Computed values

| Formula | Space group | Case | Method | Remark | Result |
|---|---|---|---|---|---|
| the product complex of the gas-phase silylation Ir(EtCp)(cod) + SiH4 → Ir(SiH3)(cod) + EtCpH | - | singlet; EtCpH: 1-ethylcyclopentadiene, cod: 1,5-cyclooctadiene | PBE0-D3(BJ)//ωB97X-D3(BJ) | not checked against measurements | enthalpy at 298 K relative to the separated reactants -20.3 kJ/mol |
| EtSH adsorbed on TiN(111), with a full layer of O in the places of the next N, and H on one O in three | - | molecular adsorption, coverage 1.08 nm⁻² | r2SCAN+rVV10 | an idealized termination | deformation energy of the surface 0.03 eV; deformation energy of the adsorbate 0.00 eV; interaction energy of the deformed adsorbate and surface -0.72 eV; nonlocal dispersion term of the adsorption energy -0.28 eV |
| loss of H⁻ from SiHClBrI on gas-phase electron attachment to leave neutral SiClBrI | - | - | B2GP-PLYP-D3(BJ)//ωB97X-D3(BJ) | not checked against measurements | thermochemical threshold energy at 0 K 3.09 eV |
| third intermediate in the aqueous cleavage of the Si-O bond of SiF2-O in the ring SiF2O(SiH2O) (a cluster model of strained SiO2) by HF | - | 3 further explicit waters, etchant at 1 mol/L, associative path; at this point: adduct | ωB97M-V/SMD//B3LYP-D4 | - | Si-O Wiberg bond order (bond to the leaving group) 0.33; intrinsic atomic orbital charge on the central Si 1.97 e; intrinsic atomic orbital charge on the leaving O -0.87 e |
| near-interfacial dangling bond on a C atom that replaces a top-layer Si and bonds to three other C atoms in SiO2-covered polar-face 4H-SiC (model 4) | - | 0.9 Å into the 4H-SiC from interface 1, the Si face, (0001), of 4H-SiC against SiO2, total charge 0, reaction: C-H + H′2 → C-H′ + HH′ | r²SCAN | one path at one site in one model; only H's modes are counted; the same calculation in HSE06 missed its lab check | zero-point correction to the forward barrier (with hydrogen) -0.128 eV; zero-point correction to the forward barrier (with deuterium) -0.091 eV; zero-point correction to the reverse barrier (with hydrogen) -0.129 eV; zero-point correction to the reverse barrier (with deuterium) -0.091 eV; zero-point correction to the reaction energy (with hydrogen) 0.000 eV; zero-point correction to the reaction energy (with deuterium) 0.000 eV |
| non-crystalline InGaZnO4 formed by cooling at 270 kelvin per picosecond | - | O atom (bonded to 2 In and 2 Zn; 3.78 Å from the defect) at an O vacancy (charge 0; the missing O was bonded to 1 In, 1 Ga and 2 Zn; nearest metals Ga at 1.5 Å, In at 1.9 Å, Zn at 2.2 Å, Zn at 2.5 Å and In at 3.5 Å) | r²SCAN | such values missed their lab check; a learned potential made the glass | quadrupole coupling C_Q of ¹⁷O 3.28 MHz; field-gradient asymmetry η 0.58 |
| a-Al2O3 (7.2 OH/nm²) | - | surface O atom (bonded to 2 Al; 4.9 Å below the adsorbate-free surface's top heavy atom) beside reacted MoF6 (split into F5MoO (with O from the slab, with no bond to the surface) and F (on Al)), coverage = 0.90/nm2 | PBEsol ΔSCF on r2SCAN+rVV10 geometries | its lab check passed, but had no case like this; one small patch, and a learned potential made the glass; the surface is metastable, as it has a lower form; includes a rearrangement of the slab; other products may be lower | core-level O 1s binding energy (from the vacuum level of the adsorbate-free surface, calibrated to one measured line) 534.57 eV; core-level O 1s binding-energy shift (relative to the substrate's own line) -1.47 eV |
| HfZrO4 | P21, monoclinic | Ta atom occupying a Zr lattice site (TaZr), ordered alloy | r²SCAN | - | Bader charge of the Ta atom (defect charge +1) 3.05 e; Bader charge of the Ta atom (defect charge 0) 2.67 e; Bader charge of the Ta atom (defect charge -1) 2.31 e |